Q: What does r²SCAN+U give for LiCoAsO4 (Pnma)?
A: The mean free path at which the normalized cumulative κ_ph reaches 0.5 at room temperature in r²SCAN+U BTE calculations is 13.4 nm and the relative weight of four-phonon processes in the scattering of heat-conducting phonons at room temperature (r2SCAN+U Boltzmann transport) is 14.2 %.

Task: estimate the r²SCAN+U result for CuTiO3 (P-1).
Answer: mean free path at which the normalized cumulative κ_ph reaches 0.5 at room temperature in r²SCAN+U BTE calculations 46.0 nm and relative weight of four-phonon processes in the scattering of heat-conducting phonons at room temperature (r2SCAN+U Boltzmann transport) 11.0 %